First-principles data

hexagonal ScTaPt4Ga2 (P-6m2) by HSE06 → ΔE_f -1.01 eV/atom
rhombohedral BiAlO3 (R-3c) by RPA@r2SCAN → ΔE_f -2.30 eV/atom
monoclinic AuNbS3 (P21/m) by r2SCAN+rVV10 (remark: doubtful: it includes the strain energy of another functional's geometry) → ΔE_f -0.74 eV/atom
rhombohedral Pd2Co3Ni2 (R3m) by PBEsol → ΔE_f 0.10 eV/atom
monoclinic Ge6Se5Te (C2/m) by PBEsol → ΔE_f -0.21 eV/atom
β-CuCNS (P63mc) by RPA@r2SCAN → ΔE_f 0.14 eV/atom
cubic Hf3Pd (Pm-3n) by PBEsol → ΔE_f -0.29 eV/atom
tetragonal CaScSn6 (P4/mmm) by TPSS (remark: doubtful: it includes the strain energy of another functional's geometry) → ΔE_f -0.43 eV/atom
tetragonal SnMoS4 (I41md) by PBEsol → ΔE_f -0.38 eV/atom
tetragonal Ba2Ag4Sn3P (P-4m2) by vdW-DF-cx (remark: doubtful: it includes the strain energy of another functional's geometry) → ΔE_f -0.40 eV/atom
tetragonal Ni5Pt3 (I-4m2) by PBEsol → ΔE_f -0.07 eV/atom
orthorhombic RbGaTe2 (Ama2) by HSE06 → ΔE_f -0.78 eV/atom
trigonal CsCaSbCl6 (P312) by LDA → ΔE_f -1.83 eV/atom
Ni5InP (P4/mmm) by HSE06 → ΔE_f -0.37 eV/atom
BaAgPO4 (I-4) by BLYP (remark: doubtful: it includes the strain energy of another functional's geometry) → ΔE_f -2.17 eV/atom
monoclinic Zr2Ta2C3 (C2/m) by PET-OMat-S (machine-learned potential) → ΔE_f -0.81 eV/atom
monoclinic Sb2STe2 (Cm) by MACE-MPA-0+D3(BJ) (machine-learned potential) → ΔE_f -0.14 eV/atom
orthorhombic MnFe2Si3 (Cmmm) by PET-OMat-S (machine-learned potential) → ΔE_f -0.31 eV/atom
orthorhombic VSe (Pnma) by r2SCAN → ΔE_f -0.68 eV/atom
tetragonal Pt4AgPdPb2 (I4/mmm) by OFR2 (remark: doubtful: it includes the strain energy of another functional's geometry) → ΔE_f -0.10 eV/atom
tetragonal Ta2Cu3 (P4/nmm) by PBEsol → ΔE_f 0.09 eV/atom
trigonal FrKNaAs (P-3m1) by PET-MAD-S 1.6 (machine-learned potential) (remark: doubtful: it relaxed to a cell whose proportions differ from the given one's by over 8%) → ΔE_f -0.48 eV/atom
tetragonal TiRhCo2 (P4/mmm) by SevenNet-l3i5 (machine-learned potential) → ΔE_f -0.40 eV/atom
cubic Ti4CuTe8 (F-43m) by mBEEF (remark: doubtful: it includes the strain energy of another functional's geometry) → ΔE_f -0.67 eV/atom
tetragonal Hf3Mn2Pd (P4/mmm) by PBEsol → ΔE_f -0.39 eV/atom
Ba4Co (Fdd2) by PBEsol → ΔE_f 0.16 eV/atom
tetragonal HfZrZn12In2 (I4/mmm) by HSE06 → ΔE_f -0.04 eV/atom
monoclinic Hf2CoGe (P21/m) by SevenNet-0 (machine-learned potential) (remark: doubtful: it relaxed to a cell whose proportions differ from the given one's by over 8%) → ΔE_f -0.62 eV/atom
rhombohedral NbV2C2 (R-3m) by PBEsol → ΔE_f -0.56 eV/atom
orthorhombic Hf3GaN2 (Immm) by vdW-DF-cx → ΔE_f -1.27 eV/atom
cubic Ti5Ir3 (Im-3m) by vdW-DF (remark: doubtful: it includes the strain energy of another functional's geometry) → ΔE_f -0.76 eV/atom
WTa2Si2C5 (R3m) by optB88-vdW (remark: doubtful: it includes the strain energy of another functional's geometry) → ΔE_f 0.10 eV/atom